Simulation summary

1. substitutional C on the Si site near the SiO2/4H-SiC(1-100) interface, distance to interface 1 = 1.3 Å, in a-SiO2, O coordination number 4: TASK (remark: one site in one model; one charge is only metastable; the same calculation in HSE06 missed its lab check) trap energy ET − EV for the +1/0 transition, with EV of 4H-SiC -0.50 eV